{"compound": "gaseous SiMe(NC4H8)⁺", "system": "doublet, cation of: methyl(pyrrolidino)silicon", "method": "ωB97X-D3(BJ)", "Hirshfeld charge on the Si atom [e]": 0.62, "Hirshfeld charge on the methyl ligand [e]": 0.12, "Hirshfeld charge on the pyrrolidino ligand [e]": 0.25, "Hirshfeld spin population on the Si atom": 0.77, "Hirshfeld spin population on the methyl ligand": 0.17, "Hirshfeld spin population on the pyrrolidino ligand": 0.07}
{"compound": "Cl substituting for Ni at the metastable form of the coincidence interface of Si-terminated NiSi2(111) with O-terminated α-quartz SiO2(0001)", "system": "on the most loosely packed Ni site, 0.88 nm²/solute, 7:4 matched surface cells, rotated 19.1°, SiO2 strained by 2.4%/2.4%", "method": "r2SCAN meta-GGA", "remark": "not checked against measurements; an idealized interface, with no sites tried inside the SiO2; the partner has distorted; the clean interface may be only metastable; it has split into two defects; the solute relaxes over 1 Å off that site", "segregation energy from a substitutional site in bulk NiSi2 (negative if bound) [eV]": -6.51}
{"compound": "bare Ru(0001)", "system": "reaction Hf(NMe2)4 → C8H23HfN4* + H* (by C-H scission; Hf(NMe2)4 = tetrakis(dimethylamido)hafnium) at a full inhibitor layer of 1,2,4-triazole (bound by triazole → C2H3N3*; 3.8 per nm²), 1.57 nm² cell, gas at 10 Pa", "method": "transition-state theory on rev-vdW-DF2//r²SCAN+rVV10", "remark": "not checked against measurements; assumes that the H is carried off; with estimated vibrations", "log10 of the net rate per site in s⁻¹, ignoring competing reactions (150 °C)": -3.7, "log10 of the net rate per site in s⁻¹, ignoring competing reactions (250 °C)": -4.3, "log10 of the net rate per site in s⁻¹, ignoring competing reactions (350 °C)": -4.6}
{"compound": "isolated C⁰–S⁰ atom pair", "system": "lowest-lying state found, measured from the free-atom dissociation limit", "method": "scalar-relativistic ωB97M-V", "remark": "not checked against measurements; the basis may hold a barely bound electron too tightly", "interaction energy (0.15 Å apart) [eV]": 3815.3}
{"compound": "amorphous InGaZnO4 of low density (4.75 g/cm³)", "system": "O atom (neighbours Ga at 1.85 Å (which has 3 O), In at 2.05 Å (5 O), In at 2.14 Å (5 O); 5.68 Å from the defect) at an O vacancy holding one H (charge 0; as H on metal; the missing O was bonded to 1 Ga and 3 Zn; nearest metals Ga at 1.6 Å, Zn at 1.8 Å, Zn at 2.2 Å, Zn at 3.7 Å and Zn at 3.8 Å)", "method": "HSE06 on r²SCAN geometries", "remark": "not checked against measurements; a learned potential made the glass; this form is never the stable one in HSE06", "isotropic ¹⁷O hyperfine coupling [MHz]": -61.5, "principal ¹⁷O hyperfine value (smallest in size) [MHz]": -52.0, "principal ¹⁷O hyperfine value (middle in size) [MHz]": -52.6, "principal ¹⁷O hyperfine value (largest in size) [MHz]": -80.0}
{"compound": "otherwise chlorine-terminated Si(001)-2×1 surface", "system": "reaction AsH2C(CH3)3(g) → AsHC(CH3)3* + H* (dissociative adsorption) at the two atoms of one dimer (bare Si and bare Si), 2.36 nm² surface cell", "method": "RPBE//r²SCAN+rVV10", "remark": "not checked against measurements", "adsorption energy before reaction (negative if bound) [eV]": -0.63, "reaction energy (from the separated reactants to the product) [eV]": -1.25}
{"compound": "amorphous multicomponent oxide with In, Ga and Zn cations in a mole ratio of 1:1:4", "system": "Zn atom (bonded to 4 O; 2.89 Å from the defect) at interstitial H (charge -1; as H on metal; nearest metals Ga at 1.6 Å, Zn at 2.6 Å, Zn at 2.9 Å, Zn at 3.0 Å and Zn at 3.0 Å)", "method": "r2SCAN meta-GGA", "remark": "not checked against measurements; a learned potential made the glass; usually not the lowest form at this charge; without the cell's charged background, about 0.2 eV higher per unit of positive charge; with the core hole its sign may differ", "initial-state Zn 1s binding-energy shift (relative to its element's mean in the defect-free film) [eV]": 0.35, "initial-state Zn 1s binding-energy shift (relative to the same atom without the defect) [eV]": 0.20}
{"compound": "(101) surface of α-cristobalite SiO2 with 4.9 fluorine atoms per square nanometer", "system": "etch step (*O)2SiF2 + CHF3(g) → (*O)SiF3 + *OCHF2 (CHF3 breaking the Si-O back bond; once the site has reacted with 1 HF), 1.63 nm² supercell", "method": "HSE06-D3(BJ)//r²SCAN+rVV10 with a ωB97M-V cluster correction", "remark": "not checked against measurements", "adsorption energy before reaction (negative if bound) [eV]": -0.20, "reaction energy (from the separated reactants to the product) [eV]": 0.20}
{"compound": "alpha-aluminium oxide", "space_group": "R-3c", "system": "C incorporated on the Al sublattice, charge 0, spin 1/2, about C3 symmetry, nucleus: Al with 6 O at 1.83 to 2.12 Å, 3.17 Å from the atom with the most spin, mean of 3 alike", "method": "PBEsol on HSE06 geometries", "quadrupole coupling eQVzz/h of ²⁷Al [MHz]": 4.76, "net spin on the atom (in its Voronoi cell) [electrons]": 0.008}
{"compound": "bare Rh(111)", "system": "O atom (in C8H10O2Ru; bonded to C; one of 2 alike) of the adsorbed product of the step Ru(dmbd)(CO)3 → Ru(dmbd)(CO)2* + CO* (dmbd = 2,3-dimethylbutadiene), coverage 1.01 per nm²", "method": "r²SCAN on r²SCAN+rVV10 geometries", "remark": "the product may have lower forms", "Bader charge of O (ground state) [e]": -1.16, "Bader charge of O (with the core hole, counting its charge) [e]": -0.75, "adsorbate's gain of Bader electrons with the core hole (which overstates the charge transfer)": 0.83, "range of the initial-state O 1s shifts over the like atoms (highest less lowest) [eV]": 0.20}
{"compound": "amorphous multicomponent oxide with In, Ga and Zn cations in a mole ratio of 3:1:1", "system": "O atom (bonded to 2 In and 1 Ga; 3.82 Å from the defect) at interstitial H (charge +1; as a hydroxyl; nearest metals Ga at 2.5 Å, Zn at 2.6 Å, In at 2.7 Å, In at 2.9 Å and In at 3.1 Å)", "method": "r2SCAN meta-GGA", "remark": "not checked against measurements; a learned potential made the glass; without the cell's charged background, about 0.2 eV higher per unit of positive charge; with the core hole its sign may differ", "initial-state O 1s binding-energy shift (relative to its element's mean in the defect-free film) [eV]": 0.33, "initial-state O 1s binding-energy shift (relative to the same atom without the defect) [eV]": 0.04}
{"compound": "Ir(111) whose terrace holds 8.8 O atoms per nm²", "system": "etch step *IrO + *O → IrO2(g) (the Ir is an adatom, and takes O from the terrace), surface unit cell of 1.02 nm²", "method": "r²SCAN+rVV10", "Bader charge of the reacting O atom at the transition state [e]": -0.75}
{"compound": "isolated Be⁰–In⁰ atom pair", "system": "most stable electronic state found", "method": "scalar-relativistic r²SCAN", "highest occupied orbital energy (0.9 Å apart) [eV]": -5.76, "highest occupied orbital energy (1 Å apart) [eV]": -5.73, "highest occupied orbital energy (1.1 Å apart) [eV]": -5.66, "highest occupied orbital energy (1.2 Å apart) [eV]": -5.55, "highest occupied orbital energy (1.3 Å apart) [eV]": -5.41, "highest occupied orbital energy (1.4 Å apart) [eV]": -5.24}
{"compound": "dissociative electron attachment to gas-phase RuH3 yielding RuH2⁻ + H", "method": "CCSD(T)//ωB97X-D3(BJ)", "remark": "not checked against measurements", "thermochemical threshold energy at 0 K [eV]": 1.50}
{"compound": "bare Cu(111)", "system": "C atom (bonded to 2 H and 2 C; one of 2 alike) of intact adsorbed BuOH, coverage 1.14 per nm²", "method": "PBEsol ΔSCF on r²SCAN+rVV10 geometries", "remark": "its lab check passed, but had no case like this; the hole is probably overscreened in this small cell", "core-level C 1s binding energy (from the Fermi level, calibrated to one measured line) [eV]": 284.74}
{"compound": "electron-induced loss of a singly charged hydrogen cation from gas-phase BH2(NH2) leaving neutral BH(NH2) and 2 free electrons", "method": "PBE0-D3(BJ)//ωB97X-D3(BJ)", "remark": "not checked against measurements", "thermochemical threshold energy at 0 K [eV]": 17.97}
{"compound": "amorphous multicomponent oxide with In, Ga and Zn cations in a mole ratio of 5:1:3", "system": "O atom (bonded to 1 In and 2 Ga; 3.06 Å from the defect) at an O vacancy (charge +2; the missing O was bonded to 2 In, 1 Ga and 1 Zn; nearest metals In at 2.3 Å, In at 2.3 Å, Zn at 2.5 Å, Ga at 2.9 Å and In at 3.3 Å)", "method": "r2SCAN meta-GGA", "remark": "such values missed their lab check; a learned potential made the glass; the structure isn't a minimum in HSE06; includes a lasting rearrangement of the glass", "quadrupole coupling C_Q of ¹⁷O [MHz]": 5.15, "field-gradient asymmetry η": 0.56}
{"compound": "gas-phase reaction Ir(Me-amd)(chd) + H2 → IrH(chd) + HMe-amd", "system": "Me-amd: N,N'-dimethylacetamidinato, chd: 1,3-cyclohexadiene", "method": "transition-state theory on CCSD(T)//PBE0-D3(BJ)", "remark": "not checked against measurements; the saddle lies below the separated products; oxidative addition wasn't searched", "log10 of the rate per molecule in s⁻¹ under 100 Pa of the co-reactant (200 °C)": -5.9, "log10 of the rate per molecule in s⁻¹ under 100 Pa of the co-reactant (300 °C)": -3.0, "log10 of the rate per molecule in s⁻¹ under 100 Pa of the co-reactant (400 °C)": -1.5}
{"compound": "4H-silicon carbide", "system": "N incorporated on the C sublattice adjacent to P incorporated on the C sublattice, 4H polytype, charge +1, spin 1/2, on the hexagonal site of C and the hexagonal site of C, about C1 symmetry, nucleus: C with 4 Si at 1.87 to 1.89 Å, 3.26 Å from the atom with the most spin", "method": "HSE06 hybrid DFT", "remark": "sensitive to the k-mesh; rough, as it's sensitive to the k-mesh", "isotropic ¹³C hyperfine coupling a [MHz]": 24.4, "axial ¹³C hyperfine coupling b (A∥ = a + 2b) [MHz]": 1.70}
{"compound": "aqueous cleavage of the Ti-N bond of Ti(NH2)3-NHTi(NH2)3 (a cluster model of a nitrogen-rich nitride of Ti) by HF with H3O⁺", "system": "1 M pre-complexed etchant, +3 explicit H2O, new metal-ligand bond forms first", "method": "LC-ωPBE-D3(BJ)/SMD//B3LYP-D4", "remark": "this method missed its lab check; the vibrations don't confirm a saddle; a lower path may exist; the metal has fewer neighbors than in many solids, so may react far more easily than its film; the metal may hold too few waters; ωB97M-V's barriers on metals are below measured ones; forms with a further bridge, which can be much lower, were left out", "Gibbs energy barrier at 25 °C (largest rise from the reactants or any minimum reached first) [kJ/mol]": 133.7, "log10 of the Eyring rate per bond in s⁻¹ (25 °C, 1 mol/L of preassociated etchant)": -10.6}
{"compound": "rock-salt phase of Al0.75Sc0.25N containing 6.25 at.% Mg (cation basis) with a compensating N-site vacancy fraction of 2.08%", "system": "stress-free, Al33Sc12Mg3N47 SQS supercell, one configuration", "method": "r²SCAN+rVV10", "effective coordination number of N": 5.7, "mean bond length of N [Å]": 2.078}
{"compound": "rutile SnO2", "space_group": "P42/mnm", "system": "Pt on Sn's site, neutral, averaged over directions", "method": "HSE06 (partly with r²SCAN force constants) + T-matrix and Boltzmann transport", "remark": "the same calculation in r2SCAN missed its lab check", "threshold defect concentration (lowering the lattice thermal conductivity at 300 K by 10%) [cm⁻³]": 9.4e+19}
{"compound": "dissociative electron ionisation of isolated BCl(PH3) (products: BCl, PH3⁺, 2 e⁻)", "method": "r²SCAN-D4//ωB97X-D3(BJ)", "remark": "not checked against measurements; a ground state's spin is unsure; the neutral has a lower form", "thermochemical threshold energy at 0 K [eV]": 9.77}
{"compound": "gaseous NbBr2", "method": "PBE0-D3(BJ)", "Nb-Br distance (centre to ligand) [Å]": 2.436, "intrinsic atomic orbital charge on the central Nb [e]": 0.72, "Bader charge on the central Nb [e]": 1.18}
{"compound": "elementary step Si2H6* → SiH3SiH2* + H* on the Si termination of tetragonal MoSi2(112) at 19.4 nm⁻² Mo precoverage", "system": "1.24 nm² surface supercell", "method": "r²SCAN+rVV10//rev-vdW-DF2", "remark": "the same calculation in rev-vdW-DF2 missed its lab check on clean surfaces' barriers; an adsorbed state may be short-lived; a pose with a barely broken bond is lower; the surface itself rearranges; the layer rearranges into a lower form than its reference; only an estimate, as no saddle converged", "reverse activation barrier from the separately adsorbed products [eV]": 1.14}
{"compound": "O1-cobalt dioxide", "method": "r²SCAN+rVV10//rev-vdW-DF2", "remark": "not checked against measurements; has imaginary modes; open d shells are described poorly without a U", "formation energy [eV per atom]": -1.06}
{"compound": "reaction AlH(CH3)2* → AlH(CH3)* + CH3* on Al/Ni-terminated NiAl(110) precovered with 8.5 CO per nm²", "system": "0.94 nm² surface supercell", "method": "harmonic transition-state theory on RPBE//rev-vdW-DF2", "remark": "any barrier to entering the layer is left out", "log10 of the reaction probability per collision from the gas (300 °C, if the layer doesn't block it)": -18.6}
{"compound": "layered hexagonal Al0.67Sc0.33N (layers constrained to be planar) doped with 18.8% Zn on the cation sublattice and charge-compensated by 6.25% vacancies on the N sublattice", "system": "stress-free, Al23Sc16Zn9N45 SQS supercell, one configuration", "method": "r2SCAN meta-GGA", "remark": "not checked against measurements", "energy relative to the wurtzite phase [meV per formula unit]": 32.4}
{"compound": "initially bare Si0.5Ge0.5(100), with buckled dimers (p(2×2)), after adsorbing 3.3 HCl per nm²", "system": "surface unit cell of 1.23 nm²", "method": "RPBE//r²SCAN+rVV10", "remark": "one random arrangement of the alloy; r2SCAN+rVV10 missed its lab check on level shifts", "shift of the vacuum level from the unmodified surface (against the potential deep in the slab) [eV]": 0.43}
{"compound": "NiO2", "space_group": "R-3m", "method": "r²SCAN+rVV10//rev-vdW-DF2", "remark": "not checked against measurements", "harmonic enthalpy of formation at 298 K (from solid Ni and O2 gas at 1 bar) [eV/atom]": -0.892}
{"compound": "gas-phase reaction IrF6 → IrF5 + F", "method": "a collision-limit estimate on PBE0-D3(BJ)", "remark": "not checked against measurements", "log10 of an upper bound on the high-pressure rate constant in s⁻¹ (200 °C)": -14.9, "log10 of an upper bound on the high-pressure rate constant in s⁻¹ (300 °C)": -9.0, "log10 of an upper bound on the high-pressure rate constant in s⁻¹ (400 °C)": -4.9}
{"compound": "monoclinic hafnium dioxide", "space_group": "P21/c", "system": "Ru incorporated on the Hf sublattice, charge 0, spin 1, about C1 symmetry, nucleus: O with 1 Ru at 1.98 Å and 2 Hf at 2.12 to 2.17 Å, 1.98 Å from the atom with the most spin", "method": "HSE06 hybrid DFT", "isotropic ¹⁷O hyperfine coupling a [MHz]": -2.70, "axial ¹⁷O hyperfine coupling b (A∥ = a + 2b) [MHz]": -7.86, "quadrupole coupling eQVzz/h of ¹⁷O [MHz]": -4.89, "field-gradient asymmetry η": 0.08, "net spin on the atom (in its Voronoi cell) [electrons]": 0.096, "net s spin on the atom (in its PAW sphere) [electrons]": 0.001}